First-principles data

OsRuSe4 (P2_1/c) by PET-OMAD-S (machine-learned potential) -> Voigt–Reuss–Hill shear modulus 99.79 GPa, E_VRH 245.8 GPa, maximum zone-centre vibrational frequency of the computational cell 266.9 cm⁻¹, enthalpy of mixing ΔH_mix from the Pa-3 end members RuSe2 and OsSe2 -0.948 meV/atom, Poisson's ratio (Voigt–Reuss–Hill average) 0.232, polycrystalline longitudinal sound velocity 5.427 km/s
BaAl2C2 (P-3m1) by PET-MAD-S 1.6 (machine-learned potential) -> Voigt–Reuss–Hill shear modulus 88.57 GPa, E_VRH 207.9 GPa, elastic stiffness coefficient c11 227.3 GPa, elastic stiffness coefficient c12 40.55 GPa, elastic stiffness coefficient c13 41.80 GPa, elastic stiffness coefficient c33 253.4 GPa
Pt3S4Se2 (P3m1) by rev-vdW-DF2 -> Voigt–Reuss–Hill shear modulus 37.68 GPa, E_VRH 91.60 GPa, elastic stiffness coefficient c11 196.8 GPa, elastic stiffness coefficient c12 59.70 GPa, elastic stiffness coefficient c13 31.71 GPa, elastic stiffness coefficient c33 32.63 GPa
PdNiCl6 (R-3) by PBEsol (remark: not the ground state) -> Voigt–Reuss–Hill shear modulus 24.99 GPa, E_VRH 62.34 GPa, elastic stiffness coefficient c11 63.55 GPa, elastic stiffness coefficient c12 14.26 GPa, elastic stiffness coefficient c13 36.15 GPa, elastic stiffness coefficient c33 90.31 GPa
BaMg4O5 (C2/m) by rigid-ion Morse (force field) -> Voigt–Reuss–Hill shear modulus 57.86 GPa, E_VRH 144.3 GPa, Poisson's ratio (Voigt–Reuss–Hill average) 0.247, polycrystalline longitudinal sound velocity 6.303 km/s, transverse wave speed cT in a polycrystalline solid 3.655 km/s, Debye temperature from elastic wave velocities 526.6 K
BaAu2Si (Pmmn) by SevenNet-l3i5 (machine-learned potential) -> Voigt–Reuss–Hill shear modulus 12.57 GPa, E_VRH 34.75 GPa, Poisson's ratio (Voigt–Reuss–Hill average) 0.383, polycrystalline longitudinal sound velocity 2.715 km/s, transverse wave speed cT in a polycrystalline solid 1.183 km/s, Debye temperature from elastic wave velocities 134.5 K
Zr2PdSi2 (P4/mbm) by PET-OMat-S (machine-learned potential) -> Voigt–Reuss–Hill shear modulus 78.57 GPa, E_VRH 199.0 GPa, elastic stiffness coefficient c11 222.2 GPa, elastic stiffness coefficient c12 72.80 GPa, elastic stiffness coefficient c13 121.2 GPa, elastic stiffness coefficient c33 205.8 GPa
Ag2In2TeS3 (C2) by MACE-MPA-0 (machine-learned potential) -> Voigt–Reuss–Hill shear modulus 12.55 GPa, E_VRH 34.27 GPa, Poisson's ratio (Voigt–Reuss–Hill average) 0.365, polycrystalline longitudinal sound velocity 3.425 km/s, transverse wave speed cT in a polycrystalline solid 1.579 km/s, Debye temperature from elastic wave velocities 175.3 K
In2SnTe4S (P1) by PET-OMAD-S (machine-learned potential) -> Voigt–Reuss–Hill shear modulus 8.43 GPa, E_VRH 21.38 GPa, maximum zone-centre vibrational frequency of the computational cell 270.6 cm⁻¹, Poisson's ratio (Voigt–Reuss–Hill average) 0.268, polycrystalline longitudinal sound velocity 2.271 km/s, transverse wave speed cT in a polycrystalline solid 1.278 km/s
KSrP (R-3m) by PET-OMat-S (machine-learned potential) -> Voigt–Reuss–Hill shear modulus 13.58 GPa, E_VRH 34.62 GPa, elastic stiffness coefficient c11 41.77 GPa, elastic stiffness coefficient c12 16.68 GPa, elastic stiffness coefficient c13 16.42 GPa, elastic stiffness coefficient c33 48.10 GPa
BiSbO3 (Pna2_1) by MACE-MPA-0 (machine-learned potential) -> Voigt–Reuss–Hill shear modulus 17.15 GPa, E_VRH 39.31 GPa, maximum zone-centre vibrational frequency of the computational cell 614.4 cm⁻¹, enthalpy of mixing ΔH_mix from the Pccn end members Bi2O3 and Sb2O3 -9.898 meV/atom, Poisson's ratio (Voigt–Reuss–Hill average) 0.146, polycrystalline longitudinal sound velocity 2.545 km/s
Cs4BeAs2 (R-3m) by PET-OMat-S+D3(BJ) (machine-learned potential) -> Voigt–Reuss–Hill shear modulus 6.56 GPa, E_VRH 16.88 GPa, elastic stiffness coefficient c11 22.98 GPa, elastic stiffness coefficient c12 10.60 GPa, elastic stiffness coefficient c13 5.23 GPa, elastic stiffness coefficient c33 30.89 GPa